We ran transition-state theory with Eckart tunneling on CCSD(T)//ωB97X-D3(BJ) on the gas-phase ligand-exchange reaction VOCl3 + Si2H6 → VH(O)Cl2 + SiH3SiH2Cl (remark: not checked against measurements; its basis overbinds saddles with such heavy atoms, so the barrier is probably too low) and found that its base-10 logarithm of the limiting high-pressure rate constant k∞ in cm³ molecule⁻¹ s⁻¹ at 100 °C is -28.4, its base-10 logarithm of the limiting high-pressure rate constant k∞ in cm³ molecule⁻¹ s⁻¹ at 200 °C is -25.4, its base-10 logarithm of the limiting high-pressure rate constant k∞ in cm³ molecule⁻¹ s⁻¹ at 300 °C is -23.5 and its base-10 logarithm of the limiting high-pressure rate constant k∞ in cm³ molecule⁻¹ s⁻¹ at 400 °C is -22.1.

We ran transition-state theory with Eckart tunneling on PW6B95-D3(BJ)//ωB97X-D3(BJ) on the gas-phase reaction WCl5 + cyclo[OSiH2OSiH2OSiH2] → W(OSiH2OSiH2OSiH2Cl)Cl4 (second reactant: a molecular model of a siloxane ring of three Si; surface modeled: silica) (remark: not checked against measurements; strong spin-orbit coupling is left out) and found that its base-10 logarithm of the limiting high-pressure rate constant k∞ in cm³ molecule⁻¹ s⁻¹ at 100 °C is -19.7, its base-10 logarithm of the limiting high-pressure rate constant k∞ in cm³ molecule⁻¹ s⁻¹ at 200 °C is -18.7, its base-10 logarithm of the limiting high-pressure rate constant k∞ in cm³ molecule⁻¹ s⁻¹ at 300 °C is -18.0 and its base-10 logarithm of the limiting high-pressure rate constant k∞ in cm³ molecule⁻¹ s⁻¹ at 400 °C is -17.5.

When gas-phase protolytic ligand exchange between MoCl4 and (CH3)2NNH2 forming Mo(CH3N(CH3)NH)Cl3 and HCl is calculated with transition-state theory with Eckart tunneling on PBE0-D3(BJ)//ωB97X-D3(BJ) (remark: the same calculation in ωB97M-V missed its lab check on rates; overstated, as the saddle lies below the reactants), the base-10 logarithm of the limiting high-pressure rate constant k∞ in cm³ molecule⁻¹ s⁻¹ at 100 °C is -11.3, the base-10 logarithm of the limiting high-pressure rate constant k∞ in cm³ molecule⁻¹ s⁻¹ at 200 °C is -12.1, the base-10 logarithm of the limiting high-pressure rate constant k∞ in cm³ molecule⁻¹ s⁻¹ at 300 °C is -12.5 and the base-10 logarithm of the limiting high-pressure rate constant k∞ in cm³ molecule⁻¹ s⁻¹ at 400 °C is -12.8.

We ran transition-state theory with Eckart tunneling on CCSD(T)//ωB97X-D3(BJ) on the gas-phase oxidative addition IrCp(CO) + H2O → IrHCp(OH)(CO) (remark: the same calculation in ωB97M-V missed its lab check on rates; needs a change of spin, so may be far slower; overstated, as the saddle lies below the reactants; may be far slower at low pressure; strong spin-orbit coupling is left out; its basis overbinds saddles with such heavy atoms, so the barrier is probably too low) and found that its log10 k_HPL (singlet pathway, T = 100 °C, k in cm³/molecule/s) is -9.5, its log10 k_HPL (singlet pathway, T = 200 °C, k in cm³/molecule/s) is -10.2, its log10 k_HPL (singlet pathway, T = 300 °C, k in cm³/molecule/s) is -10.8 and its log10 k_HPL (singlet pathway, T = 400 °C, k in cm³/molecule/s) is -11.2.